Simulation summary

Au2CuZn4 [R-3m, #166] was studied in DFT (PBEsol), where its DOS within ~0.2 eV of EF equals 0.274 states/eV per atom.
B20 AlPt was studied in r2SCAN+SOC, where its DOS within ~0.2 eV of EF equals 0.191 states/eV per atom.
C2InSc4Si [P-6m2, #187] was studied in HSE12s, where its DOS within ~0.2 eV of EF equals 0.226 states/eV per atom.
Within DFT (PBEsol), Ta3W5 [Cmmm, #65] is found to have a DOS within ~0.2 eV of EF of 0.467 states/eV per atom, a modulus of rigidity (Hill average) of 112.2 GPa, an aggregate Young's modulus Y (VRH) of 296.8 GPa, a polycrystalline Poisson's ratio ν (Hill average) of 0.323, a longitudinal sound velocity vl (polycrystalline) of 4.796 km/s and a transverse wave speed cT in a polycrystalline solid of 2.453 km/s.
MgYZn4 [P6/mmm, #191] was studied in DFT (r2SCAN), where its DOS within ~0.2 eV of EF equals 0.471 states/eV per atom, its Drude plasma energy ħω_p averaged over directions equals 5.861 eV, its Drude plasma frequency for light polarized in the basal plane equals 5.938 eV, its intraband plasma frequency ωp (E ∥ c) equals 5.703 eV, its product of resistivity and electron mean free path, averaged over directions equals 10.51 10⁻¹⁶ Ω m² and its ρλ figure of merit for basal-plane transport equals 10.35 10⁻¹⁶ Ω m².
Within hybrid DFT (HSE06), MoNTi [P31m, #157] is found to have a DOS within ~0.2 eV of EF of 0.338 states/eV per atom.
As2CaCoRu [I-4m2, #119] was studied in r2SCAN+SOC, where its DOS within ~0.2 eV of EF equals 0.393 states/eV per atom.
Within HISS, Ga3Ru2 [I4/mmm, #139] is found to have a DOS within ~0.2 eV of EF of 0.229 states/eV per atom.
AlB2-type titanium diboride ((10-10) biaxial strain, ε∥ = +2.4%, ε⊥ = 0) was studied in DFT (r2SCAN), where its DOS within ~0.2 eV of EF equals 0.139 states/eV per atom, its E(ε) − E(0) equals 19.49 meV atom⁻¹ and its average in-plane stress (tensile positive) equals 14.47 GPa.
CoAlGe [P4/nmm] (-1% biaxial strain in the (110) plane) was studied in OFR2, where its DOS within ~0.2 eV of EF equals 0.360 states/eV per atom, its near-EF spin polarization equals 35.58 %, its highest spin magnetic moment among all atomic sites equals 0.520 μ_B, its E(ε) − E(0) equals -4.455 meV atom⁻¹ and its average in-plane stress (tensile positive) equals -3.313 GPa.
Within optB88-vdW, Sn2PbSi [I-42d] (+2% uniaxial strain along [110]) is found to have a DOS within ~0.2 eV of EF of 0.097 states/eV per atom, an E(ε) − E(0) of 2.331 meV atom⁻¹ and an applied uniaxial stress (σ > 0 for tension) of 1.054 GPa.
Ca2LuWO6 [C2/m] (on the lattice of Sr2LuWO6) was studied in DFT (PBEsol), where its DOS within ~0.2 eV of EF equals 0.451 states/eV per atom.